[r2SCAN+rVV10] pristine Ru(0001), Cl atom (bonded to 3 Ru of the surface) of reacted WOCl4 (split into Cl3OW (on Ru) and Cl (on Ru)), coverage 0.99 per nm² (remark: other products may be lower): smallest r(Cl–Ru) to a substrate atom = 2.41 angstrom, maximum Cl–Ru bond distance to the substrate = 2.51 angstrom, height above the topmost non-hydrogen atom of the adsorbate-free surface = 1.9 angstrom